Calculations on a C atom (in a molecule with no bond to the surface; bonded to 3 H and Si; one of 3 alike) of intact adsorbed SiMe3(OMe) on non-crystalline SiO2 carrying 4.1 OH per nm² of surface (0.69 nm⁻² coverage) with r2SCAN ΔSCF on r2SCAN+rVV10 geometries (remark: its lab check passed, but had no case like this; one small patch, and a learned potential made the glass; the surface is metastable, as it has a lower form) yield a core-level C 1s binding energy (from the vacuum level of the adsorbate-free surface, calibrated to one measured line) of 289.41 eV. Calculations on interstitial hydrogen adjacent to interstitial hydrogen in HfZrO4 [Pc] (polar orthorhombic phase, Hf and Zr in alternate (001) planes, charge -1, spin 1/2, about C1 symmetry, nucleus: H with 1 H at 0.82 Å, 1 Hf at 2.18 Å and 2 Zr at 2.22 to 2.48 Å, part of the defect, 2.63 Å from the atom with the most spin) with hybrid DFT (HSE06) (remark: this charge is never the stable one) yield a principal ¹H hyperfine value (smallest in size) of 70.9 MHz, a principal ¹H hyperfine value (middle in size) of 77.6 MHz and a principal ¹H hyperfine value (largest in size) of 104 MHz.